Compound & Space group & Case & Method & Remark & E$_{f}$ [eV] \\
\hline
CdZn2Se3 & I-4m2 & neutral Zn-on-Cd antisite, 30-atom cell, from the pure elements & PBEsol & - & -0.20 \\
hafnium gallium nitride (Hf$_{3}$GaN) & Cmcm, No. 63 & $\mathrm{N_{i}}^{0}$, relative to the pure elements, supercell of 30 atoms & HSE06 & doubtful: it includes the strain energy of another functional's geometry & -1.27 \\
GaAlBN$_{3}$ & P2$_{1}$, No. 4 & $\mathrm{V_{Ga}}^{0}$, relative to the pure elements, supercell of 36 atoms & SevenNet-0+D3(BJ) (machine-learned potential) & - & 5.90 \\
MoVS4 & - & neutral S vacancy (next to 2 Mo and 1 V) in a sheet, 36-atom cell, from the pure elements & N12 & doubtful: it includes the strain energy of another functional's geometry & 2.14 \\
Sc12TiAl3 & P4/mmm & neutral Al vacancy (site 1 of 2), 32-atom cell, from the pure elements & PET-OMat-S (machine-learned potential) & - & 3.02 \\
manganese rhodium germanide (Mn$_{2}$Rh$_{3}$Ge) & P$\bar{3}$m1, No. 164 & $\mathrm{Mn_{Rh}}^{0}$ (next to 2 Ge and 6 Mn), relative to the pure elements, supercell of 36 atoms & mBEEF & doubtful: it includes the strain energy of another functional's geometry & 1.98 \\
Nb2Mo3 & R-3m & neutral Mo vacancy (next to 4 Mo and 4 Nb), 35-atom cell, Nb-rich & optPBE-vdW & doubtful: it includes the strain energy of another functional's geometry & 3.38 \\
TiWRu3Co3 & P4mm & neutral Ti vacancy, 32-atom cell, from the pure elements & PBEsol & - & 4.33 \\
Au-Cu-In-Sn compound Au$_{2}$Cu$_{3}$InSn$_{6}$ & R$\bar{3}$, No. 148 & $\mathrm{Au_{Cu}}^{0}$ (next to 1 Au, 1 In and 6 Sn), relative to the pure elements, supercell of 24 atoms & PET-OMat-S (machine-learned potential) & - & -0.29 \\
V-Cr-Co compound V$_{2}$CrCo & P4/mmm, No. 123 & $\mathrm{Co_{Cr}}^{0}$, relative to the pure elements, supercell of 32 atoms & r2SCAN+rVV10 & doubtful & -0.33 \\
Fe-Ni compound FeNi$_{7}$ & P4/mmm, No. 123 & $\mathrm{Ni_{Fe}}^{0}$, 32-atom simulation cell, Ni-rich chemical potentials & r2SCAN & - & 0.07 \\
titanium cobalt germanide (Ti$_{4}$Co$_{7}$Ge$_{6}$) & Im$\bar{3}$m, No. 229 & $\mathrm{V_{Co}}^{0}$ (4-fold site), relative to the pure elements, supercell of 34 atoms & PBEsol & - & 1.74 \\
Mg3Y & Pm-3m & neutral Y vacancy, 32-atom cell, Y-rich & r2SCAN & - & 1.98 \\
copper gallium aluminum oxide (CuGa$_{4}$AlO$_{8}$) & F$\bar{4}$3m, No. 216 & $\mathrm{V_{Ga}}^{0}$, relative to the pure elements, supercell of 28 atoms & HSE06 & doubtful: it includes the strain energy of another functional's geometry & 5.88 \\
InSb$_{4}$Te$_{7}$ & P$\bar{3}$m1, No. 164 & $\mathrm{B_{i}}^{0}$, relative to the pure elements, supercell of 36 atoms & HSE06+D3(BJ) & doubtful: it includes the strain energy of another functional's geometry & 1.86 \\
ordered Ge$_{0.125}$Si$_{0.875}$ & P1, No. 1 & $\mathrm{Ge_{i}}^{0}$, 32-atom simulation cell, Si-rich chemical potentials & HSE06 & doubtful: it includes the strain energy of another functional's geometry & 4.68 \\